First-principles data

ordered W0.75Mo0.25SeTe [Cm, monoclinic] (uniaxial strain ε = +1% along [100]) was studied in r²SCAN+D3(BJ), where its V/N equals 23.5 Å3/atom.